formula, symmetry, system, theory, remark, result
Zn3CdS3Te, #156, +0.75% strain applied along the [1-100] axis, Stillinger-Weber (force field), without LO-TO splitting, highest zone-center phonon 441 cm-1
Hf2SnS3Se3, P3m1, -1.5% biaxial strain in the (0001) plane, B3LYP+SOC, -, calculated smallest direct gap 1.967 eV